Simulation summary

Compound & System & Functional & Remark & Surface energy [J/m²] \\
\hline
(100) facet of polar orthorhombic Hf0.5Zr0.5O2 (space group Pca21) & polar axis c, bare, lowest termination found & r²SCAN+rVV10 & not checked against measurements & 1.88 \\
the (010) surface of non-polar orthorhombic (Pbcn) HfO2 & bare, lowest termination found & r²SCAN+rVV10 & not checked against measurements & 1.74 \\
(010) facet of polar orthorhombic ZrO2 (space group Pca21) & polar axis c, with water at a chemical potential of -1.0 eV from a free molecule's energy at 0 K, lowest termination found & r²SCAN+rVV10 & this method missed its lab check & 1.07 \\